{"formula": "cubic RbBH4", "sg": "F-43m", "case": "(001) surface, 10.4 Å film", "xc": "PBE", "ionization energy [eV]": 6.55}
{"formula": "cinnabar-type HgSe(10-10) slab", "case": "film thickness 13.5 Å", "xc": "HSE06", "ionization energy [eV]": 6.15, "experiment": "HgSe (F-43m): ionisation energy 5.8 eV (photoelectric threshold)"}